[r²SCAN] Si5C7 (Cm), +1% biaxial strain parallel to (010), zero out-of-plane strain: average distance from each atom to its closest neighbor = 1.713 Å, shortest Si–X distance (X in the first shell) = 1.785 Å, maximum first-shell Si–neighbour separation r_max = 2.769 Å
[GGA-PBEsol] Ga3AlSb4 (Pmm2) (remark: doubtful: the gap is so narrow that the bands may be inverted): me* = 0.02 m_0
[SCAN] NbV2MoSe6 (R3) (remark: doubtful): calculated band gap = 0.00 eV
[GGA-PBEsol] Cd3MgS3Se (R3m): mass density = 4.449 g/cm3, average distance from each atom to its closest neighbor = 2.496 Å, unit cell dimension a = 8.271 Å, c-axis length = 10.14 Å, average Mg-site bond length (4 nearest neighbors) = 2.481 Å
[PBE+D3(BJ)] Ti2SSe2Te (Cm): formation energy per atom = -1.09 eV per atom
[GGA-PBE] Nb3As (Pm-3n), applied [001]–[110] shear of +3.38% (remark: doubtful): electronic DOS in a window of about ±0.2 eV centered on the Fermi energy = 0.471 states/eV per atom
[GGA-PBEsol] GaBP2 (R3m): Debye temperature from elastic constants = 607.5 K
[GGA-PBE] Sn2Ge3Si3 (P3m1): lowest q = 0 optical phonon frequency ν_opt (minus sign if imaginary) = 39.60 cm-1
[HSE06@PBE] Sr2HfSnO6 (P4/mmm), initial symmetry P4/mmm: calculated band gap = 4.47 eV
[DFT-LDA] Si4C3Ge (Cm) (remark: doubtful: it includes the strain energy of another functional's geometry): formation energy per atom = 0.54 eV per atom
[PET-OMat-S (machine-learned potential)] Pb2Al (I4/mmm): bulk elastic modulus = 32 GPa
[PET-OMat-S (machine-learned potential)] TaNbO5 (P2_1/m): cell volume per atom = 14.3 Å³ per atom
[DFT-LDA] Tl2PbSnICl5 (Pmmm), using the Cs2PbSnICl5 cell parameters: calculated lowest direct bandgap = 1.051 eV
[r²SCAN] Mg5ZnS6 (C2/m), +1% uniaxial strain along [100]: me* = 0.42 m_0
[r2SCAN+D3(BJ)] GaAlP2 (R3m) (remark: without LO-TO splitting): highest phonon wavenumber at q = 0 (without LO–TO splitting) = 470 cm-1
[PET-MAD-S 1.6 (machine-learned potential)] MgAg2GeTe4 (I-4): lowest q = 0 optical phonon frequency ν_opt (minus sign if imaginary) = 28.09 cm-1
[DFT-LDA] In3GaSe3S, two-dimensional crystal, ε_biax = +1.5% in plane: me* = 0.18 m_0
[BLYP+D3] MgGeAs2 (Pna2_1): formation energy per atom = -0.45 eV per atom
[SevenNet-l3i5 (machine-learned potential)] Ge3Si3N8 (C2) (remark: without LO-TO splitting): highest phonon wavenumber at q = 0 (without LO–TO splitting) = 894 cm-1
[HSE06@PBE] GaCl2 (Pnna), +1.5% isotropic strain within the (001) plane: calculated band gap = 4.68 eV
[GGA-PBE] FeCo2Ni (Cmmm): unit cell dimension a = 4.995 Å, lattice parameter b = 7.136 Å, c-axis length = 2.488 Å, mass density = 8.703 g/cm3, average distance from each atom to its closest neighbor = 2.488 Å, shortest Fe–X distance (X in the first shell) = 2.488 Å
[GGA-PBEsol] TiTaC2 (R-3m), +1.5% isotropic strain within the (0001) plane: electronic DOS in a window of about ±0.2 eV centered on the Fermi energy = 0.299 states/eV per atom, average Fermi velocity = 6.561 10⁵ m/s, E_strained − E_unstrained = 8.759 meV/atom, mean in-plane stress σ∥ (positive = tensile) = 8.986 GPa
[GGA-PBEsol] Pd2Ni6GeSi7 (Pm), -0.75% uniaxial strain along [010]: unit cell dimension a = 7.762 Å, lattice parameter b = 3.359 Å, c-axis length = 7.806 Å, mass density = 6.831 g/cm3, average distance from each atom to its closest neighbor = 2.305 Å, shortest Ni–X distance (X in the first shell) = 2.239 Å
[DFT-LDA] ZrSiO4 (P2_1/c) (remark: doubtful: it includes the strain energy of another functional's geometry): formation energy per atom = -3.35 eV per atom [lab value: ZrSiO4 (tetragonal, I41/amd): formation enthalpy -486.4 kcal/mol, or -3.515 eV/atom (298 K)]
[GGA-PBEsol] ZnSnO3 (R32): bulk elastic modulus = 171 GPa
[r²SCAN] Ag2InSbO5 (P4mm): cell volume per atom = 14.4 Å³ per atom
[SevenNet-l3i5 (machine-learned potential)] TlAlSSe (R3m) (remark: without LO-TO splitting): highest phonon wavenumber at q = 0 (without LO–TO splitting) = 321 cm-1
[PET-OMat-S (machine-learned potential)] LaBiAl2O6 (P4_2/mcm), -3% biaxial strain parallel to (001), zero out-of-plane strain: E_strained − E_unstrained = 28.12 meV/atom, mean in-plane stress σ∥ (positive = tensile) = -14.75 GPa
[GGA-PBEsol] Ag2Ge2O3 (R-3m), at a pressure of 4.5 GPa: lowest q = 0 optical phonon frequency ν_opt (minus sign if imaginary) = -127.5 cm-1
[GGA-PBEsol] RbFe2Bi2 (I4/mmm), AFM, alternating (001) planes: magnetic moment = 0.00 μ_B/atom
[PBE0@PBE] MgZnSnSiO6 (R3): calculated band gap = 5.16 eV
[r²SCAN] Mo3ReS4Se4 (P-6m2) (remark: doubtful: it includes the strain energy of another functional's geometry): formation energy per atom = -0.68 eV per atom